- 0.25 ML O(fcc)/Ir(111)-(2×2), In atom (bonded to 3 Cl, and to 3 Ir of the surface) of intact adsorbed InCl3, adsorbed at a surface density of 0.98 × 10¹⁴ per cm²: r2SCAN+rVV10 (remark: partly dissociated, with a bond stretched by over 18%) shortest bond length In-Cl 2.30 Å, longest bond length In-Cl 2.78 Å, shortest bond length In-Ir (to the surface) 2.66 Å, longest bond length In-Ir (to the surface) 2.89 Å, height above the adsorbate-free surface's top heavy atom 1.1 Å